First-principles data

a-Si3N4 with 4.3 NH2/nm² and 4.3 NH/nm², etch step (*N)3Si(NH2) + HF(g) + NH3(g) → (*N)3SiF + NH3(g) + NH3(g) (HF replacing NH2, with NH3 as the proton's relay), initial d(Si-N) = 1.73, 1.73, 1.79, 1.79 Å at the reacting Si, 1.73 Å bond broken, cell area 1.16 nm²
functional: HSE06-D3(BJ)//r²SCAN+rVV10
remark: one patch of a glass that a learned potential made; one site of one small amorphous model; the surface is metastable, as it has a lower form
calculated gap of the thin slab with its surface states (before the step): 4.34 eV
highest occupied level of the slab (before the step, relative to vacuum): -5.17 eV
lowest unoccupied level of the slab (before the step, relative to vacuum): -0.83 eV

H-terminated Si(110) (one H per surface Si atom), etch step (*Si)(*SiH)2SiH + CF2(g) → (*SiH)2SiH-CF2-*Si (CF2 inserting into the Si-Si back bond), 1.25 nm² supercell
functional: HSE06-D3(BJ)//r²SCAN+rVV10
remark: its k-points omit Γ, so the gap may be too wide
calculated gap of the thin slab with its surface states (before the step): 2.51 eV
highest occupied level of the slab (before the step, relative to vacuum): -5.54 eV
lowest unoccupied level of the slab (before the step, relative to vacuum): -3.03 eV
calculated gap of the thin slab with its surface states (at the transition state): 1.95 eV
calculated gap of the thin slab with its surface states (with the products adsorbed): 2.55 eV